* Cd2EuP2 (space group P-3m1): rev-vdW-DF2 spin moment of Eu 6.74 μB
* EuK2GeSe5 (space group P2_1/c): HSEsol spin moment of Eu 6.91 μB
* ZnEuGeS4 (space group Fddd): HSEsol spin moment of Eu 6.92 μB
* EuPd2Si2 (space group I4/mmm): vdW-DF2 spin moment of Eu 6.72 μB
* trieuropium tetrasulfide (space group I-43d): vdW-DF3-opt2 spin moment of Eu 6.43 μB
* Zn2EuP2 (space group P-3m1): HSE06+D3 spin moment of Eu 6.87 μB
* EuKGeS4 (space group P2_1): BEEF-vdW spin moment of Eu 6.49 μB
* Ga2EuSe4 (space group Fddd): revPBE spin moment of Eu 6.89 μB